Calculated properties

α-cristobalite SiO2(101) with 4.9 single silanols per nm², etch step (*O)2SiF2 + HCl(g) + NH3(g) → (*O)SiClF2 + *OH + NH3(g) (HCl breaking the Si-O back bond, with NH3 as the proton's relay; once the site has reacted with 1 HF), 1.63 nm² cell; HSE06-D3(BJ)//r²SCAN+rVV10 (remark: r2SCAN+rVV10 missed its lab check on barriers; a better way to the gas may need less; a higher saddle may lie on the way; a proton is already shared or passed in the adsorbed state; the saddle covers only a later part of the step); ΔE_overall (maximum of later-state minus earlier-state energy, incl. desorption): 2.11 eV